Formula; System; Theory; Result
scandium-doped HfO₂, monoclinic P21/c polymorph, 6.25% cation-site substitution, 1.56% of O sites vacant as compensation; coherent with the (001) plane of the polar phase at 0% biaxial strain, in its own most stable orientation, one SQS supercell (Hf₃₀Sc₂O₆₃); r2SCAN+rVV10; "effective coordination number of scandium 6.1; average length of bonds to Sc 2.124 angstrom; effective coordination number of hafnium 6.7; average length of bonds to Hf 2.121 angstrom; effective coordination number of oxygen 3.4; average length of bonds to O 2.122 angstrom"
Hf₀.₅Zr₀.₅O₂ (polar orthorhombic Pca2₁) doped with Sc on 6.25% of the cation sublattice and charge-balanced by vacancies on 1.56% of O sites; coherent with the (001) plane of the polar phase at -1% biaxial strain, in its own most stable orientation, one SQS supercell (Hf₁₅Zr₁₅Sc₂O₆₃); r2SCAN+rVV10; "effective coordination number of scandium 6.3; average length of bonds to Sc 2.128 angstrom; effective coordination number of hafnium 6.7; average length of bonds to Hf 2.121 angstrom; effective coordination number of zirconium 6.7; average length of bonds to Zr 2.134 angstrom"